Calculated properties

According to DFT-PBEsol, RuIrGeSi in P4mm has an orientation-averaged ρλ product of 10.07 10⁻¹⁶ Ω m², an in-plane ρλ product of 10.16 10⁻¹⁶ Ω m², a product of resistivity and electron mean free path along the c direction of 9.883 10⁻¹⁶ Ω m², a νH of 0.381, a longitudinal wave velocity of the polycrystalline aggregate of 5.158 km s⁻¹ and a transverse elastic wave velocity in the polycrystal of 2.265 km s⁻¹.
At the DFT-r2SCAN level, Au3Pd2In in P-6m2 shows a lowest zone-center optical phonon frequency (negative if imaginary) of 34.83 cm⁻¹.
According to DFT-r2SCAN, Cs2Al2P2S in C2/m (+2% biaxial strain in the (001) plane) has a cell volume per atom of 29 Å^3/atom.
According to PET-OMat-S (machine-learned potential), Sc2InYN4 in Cmmm (remark: without LO-TO splitting) has a maximum zone-center phonon frequency (no LO-TO splitting) of 598 cm⁻¹.